Calculated properties

DFT (r2SCAN) gives substitutional nitrogen (N_O) near the interface in an amorphous HfO₂-on-InGa₃Zn₂O₈ stack, both layers amorphous (at a depth of 0.6 Å in amorphous InGa₃Zn₂O₈ from interface 1, with 1 Ga, 1 Hf and 1 Zn nearest neighbors) (remark: one site in one model; one charge is only metastable; the glass itself may hold the carrier; includes a wider rearrangement of the stack; not converged with the cell's size; the same calculation in HSE06 missed its lab check) a (+2/+1) charge transition level above the a-InGa₃Zn₂O₈ VBM of 1.86 eV, a (+1/0) charge transition level above the a-InGa₃Zn₂O₈ VBM of 1.99 eV and a (+1/-1) charge transition level above the a-InGa₃Zn₂O₈ VBM of 1.81 eV.
TASK gives carbon on the oxygen site with added hydrogen near the interface of a-Al₂O₃ on a-InGa₃Zn₂O₈ (distance from interface 1 into the amorphous InGa₃Zn₂O₈: 1.8 Å) (remark: one site in one model; the glass itself may hold the carrier; the passivant doesn't stay bonded at the defect; includes a wider rearrangement of the stack; an unsure charge correction; the same calculation in HSE06 missed its lab check) a (+7/-1) charge transition level above the a-InGa₃Zn₂O₈ VBM of 2.11 eV.